Calculated properties

According to DFT-r2SCAN, the Ta–N complex (TaW–NS) in 2H-tungsten disulfide (2H polytype, at the measured lattice, charge -1, Cs symmetry, atom: the defect's N, with 2 W and 1 Ta as neighbours) has a maximum eigenvalue of the atom's 3×3 on-site Hessian block (all other atoms frozen) of 18.6 eV/Å², a middle eigenvalue of the on-site force-constant matrix with all other atoms held fixed of 18.1 eV/Å² and a self-force constant along the softest principal axis with the rest of the lattice frozen of 16.3 eV/Å².
According to DFT-r2SCAN, the C–C complex (CP–CP) in InP (indium phosphide) (charge +2, Cs symmetry, atom: the other of the defect's two C, with 1 C and 1 In as neighbours) has a maximum eigenvalue of the atom's 3×3 on-site Hessian block (all other atoms frozen) of 79.5 eV/Å², a middle eigenvalue of the on-site force-constant matrix with all other atoms held fixed of 2.36 eV/Å² and a self-force constant along the softest principal axis with the rest of the lattice frozen of 1.70 eV/Å².
At the DFT-r2SCAN level, the H–S complex (Hᵢ–S_{Ge}) in Ge (germanium) (at the measured lattice, charge +1, C3v symmetry, atom: the defect's H, with 1 Ge as neighbours) (remark: the cell may be too small) shows a maximum eigenvalue of the atom's 3×3 on-site Hessian block (all other atoms frozen) of 16.6 eV/Å², a middle eigenvalue of the on-site force-constant matrix with all other atoms held fixed of 1.06 eV/Å², a self-force constant along the softest principal axis with the rest of the lattice frozen of 1.05 eV/Å² and a harmonic ZPE(H) − ZPE(D) of 57 meV.
At the DFT-r2SCAN level, the N–F complex (NO–FO) in A-lanthana (charge -2, at a 6-fold site of O and a 4-fold site of O, C1 symmetry, atom: the defect's N, with 4 La as neighbours) shows a maximum eigenvalue of the atom's 3×3 on-site Hessian block (all other atoms frozen) of 14.4 eV/Å², a middle eigenvalue of the on-site force-constant matrix with all other atoms held fixed of 9.09 eV/Å² and a self-force constant along the softest principal axis with the rest of the lattice frozen of 6.64 eV/Å².
According to DFT-r2SCAN, substitutional Li on the Al site (LiAl) in sapphire (aluminum oxide) (charge -2, C3 symmetry, atom: the defect's Li, with 6 O as neighbours) has a maximum eigenvalue of the atom's 3×3 on-site Hessian block (all other atoms frozen) of 6.69 eV/Å², a middle eigenvalue of the on-site force-constant matrix with all other atoms held fixed of 6.65 eV/Å² and a self-force constant along the softest principal axis with the rest of the lattice frozen of 4.17 eV/Å².
At the DFT-r2SCAN level, the F–P complex (Fᵢ–P_{Si}) in zincblende SiGe (an ordered alloy, charge 0, Cs symmetry, atom: the defect's F, with 1 Si as neighbours) shows a maximum eigenvalue of the atom's 3×3 on-site Hessian block (all other atoms frozen) of 7.09 eV/Å², a middle eigenvalue of the on-site force-constant matrix with all other atoms held fixed of 4.50 eV/Å² and a self-force constant along the softest principal axis with the rest of the lattice frozen of 4.11 eV/Å².
At the DFT-r2SCAN level, a H interstitial defect (Hᵢ) in cubic boron arsenide (F4̄3m) (charge -1, C3v symmetry, atom: the defect's H, with 1 B as neighbours) shows a maximum eigenvalue of the atom's 3×3 on-site Hessian block (all other atoms frozen) of 20.4 eV/Å², a middle eigenvalue of the on-site force-constant matrix with all other atoms held fixed of 5.21 eV/Å², a self-force constant along the softest principal axis with the rest of the lattice frozen of 5.20 eV/Å² and a harmonic ZPE(H) − ZPE(D) of 84 meV.
At the DFT-r2SCAN level, Al on Si's site next to a vacancy of C in 4H-SiC (P63mc) (4H polytype, charge -1, Cs symmetry, atom: the defect's Al, with 3 C as neighbours) (remark: the ground state's spin is unsure) shows a maximum eigenvalue of the atom's 3×3 on-site Hessian block (all other atoms frozen) of 19.5 eV/Å², a middle eigenvalue of the on-site force-constant matrix with all other atoms held fixed of 14.7 eV/Å² and a self-force constant along the softest principal axis with the rest of the lattice frozen of 6.92 eV/Å².
According to DFT-r2SCAN, the H–H complex (Hᵢ–Hᵢ) in rhombohedral LAO (charge 0, Ci symmetry, atom: one of the defect's two H, with 1 H and 2 La as neighbours) has a maximum eigenvalue of the atom's 3×3 on-site Hessian block (all other atoms frozen) of 30.0 eV/Å², a middle eigenvalue of the on-site force-constant matrix with all other atoms held fixed of 9.39 eV/Å², a self-force constant along the softest principal axis with the rest of the lattice frozen of 2.59 eV/Å² and a harmonic ZPE(H) − ZPE(D) of 84 meV.
At the DFT-r2SCAN level, the Ti–N complex (TiMg–NO) in MgO (magnesium oxide) (charge 0, C4v symmetry, atom: the defect's N, with 1 Ti and 5 Mg as neighbours) shows a maximum eigenvalue of the atom's 3×3 on-site Hessian block (all other atoms frozen) of 25.7 eV/Å², a middle eigenvalue of the on-site force-constant matrix with all other atoms held fixed of 15.6 eV/Å² and a self-force constant along the softest principal axis with the rest of the lattice frozen of 15.6 eV/Å².
At the DFT-r2SCAN level, S on O's site in monoclinic ZrO2 (P21/c) (charge 0, at a 3-fold site of O, C1 symmetry, atom: the defect's S, with 4 Zr and 7 O as neighbours) shows a maximum eigenvalue of the atom's 3×3 on-site Hessian block (all other atoms frozen) of 27.7 eV/Å², a middle eigenvalue of the on-site force-constant matrix with all other atoms held fixed of 11.1 eV/Å² and a self-force constant along the softest principal axis with the rest of the lattice frozen of 6.69 eV/Å².
At the DFT-r2SCAN level, the Na–Ga complex (NaZn–GaZn) in ZnO (zinc oxide) (charge 0, C1 symmetry, atom: the defect's Na, with 4 O as neighbours) (remark: the defect has a further local mode, which wasn't calculated) shows a maximum eigenvalue of the atom's 3×3 on-site Hessian block (all other atoms frozen) of 7.57 eV/Å², a middle eigenvalue of the on-site force-constant matrix with all other atoms held fixed of 6.70 eV/Å² and a self-force constant along the softest principal axis with the rest of the lattice frozen of 6.04 eV/Å².
According to DFT-r2SCAN, the N–Al complex (NO–AlY) in cubic yttria (Ia3̄) (charge 0, C1 symmetry, atom: the defect's N, with 1 Al, 3 Y and 3 O as neighbours) has a maximum eigenvalue of the atom's 3×3 on-site Hessian block (all other atoms frozen) of 13.5 eV/Å², a middle eigenvalue of the on-site force-constant matrix with all other atoms held fixed of 6.25 eV/Å² and a self-force constant along the softest principal axis with the rest of the lattice frozen of 5.91 eV/Å².
According to DFT-r2SCAN, C on O's site next to Mg on Hf's site in HfZrO4 (Pc) (polar orthorhombic phase, Hf and Zr in alternate (001) planes, charge -2, at a 3-fold site of O, C1 symmetry, atom: the defect's C, with 1 O, 2 Zr, 1 Hf and 1 Mg as neighbours) has a maximum eigenvalue of the atom's 3×3 on-site Hessian block (all other atoms frozen) of 23.5 eV/Å², a middle eigenvalue of the on-site force-constant matrix with all other atoms held fixed of 17.7 eV/Å² and a self-force constant along the softest principal axis with the rest of the lattice frozen of 11.2 eV/Å².